Calculated properties

compound  symmetry  system  theory  remark  result
cubic diamond (carbon)  -  defect pair of a substitutional O impurity and a substitutional Sn impurity, charge -1, spin 1/2, about C1 symmetry, nucleus: C with 3 C at 1.48 to 1.54 Å and 1 Sn at 2.22 Å, 2.97 Å from the atom with the most spin  r2SCAN on HSE06 geometries  in a test radical the isotropic part was over 25% off the all-electron value  ¹³C Fermi contact term a 27.6 MHz; ¹³C anisotropic hyperfine parameter b (A∥ = a + 2b) 5.15 MHz
4H-silicon carbide  -  defect pair of Mg incorporated on the Si sublattice and Ti incorporated on the Si sublattice, 4H polytype, charge 0, spin 1, on the quasi-cubic site of Si and the quasi-cubic site of Si, about C1 symmetry, nucleus: C with 3 Si at 1.84 to 1.87 Å and 1 Mg at 2.14 Å, 3.5 Å from the atom with the most spin  PBEsol on HSE06 geometries  the ground state is unsure  ¹³C Fermi contact term a 10.2 MHz; ¹³C anisotropic hyperfine parameter b (A∥ = a + 2b) 14.5 MHz; N↑ − N↓ in the atom's Voronoi cell 0.319 electrons
monoclinic zirconia  -  defect pair of C incorporated on the O sublattice and Hf incorporated on the Zr sublattice, charge +3, spin 1/2, on the O site with 3 Zr at a mean 2.09 Å, about C1 symmetry, nucleus: C with 2 O at 1.38 to 1.39 Å, 2 Zr at 2.33 to 2.64 Å and 1 Hf at 2.46 Å, part of the defect and with the most spin  PBEsol on HSE06 geometries  -  ¹³C Fermi contact term a 70.2 MHz; ¹³C anisotropic hyperfine parameter b (A∥ = a + 2b) 49.1 MHz; N↑ − N↓ in the atom's Voronoi cell 0.464 electrons
HfZrO4 (HZO)  #7  defect pair of C incorporated on the O sublattice and W incorporated on the Hf sublattice, polar orthorhombic phase, Hf and Zr in alternate (001) planes, charge +1, spin 1/2, on the O site with 2 Hf and 1 Zr at a mean 2.11 Å, about C1 symmetry, nucleus: C with 1 W at 1.85 Å, 1 Hf at 2.36 Å and 1 Zr at 2.36 Å, part of the defect and with the most spin  PBEsol on HSE06 geometries  this charge is never the stable one  ¹³C Fermi contact term a 28.6 MHz; ¹³C anisotropic hyperfine parameter b (A∥ = a + 2b) 39.9 MHz; N↑ − N↓ in the atom's Voronoi cell 0.478 electrons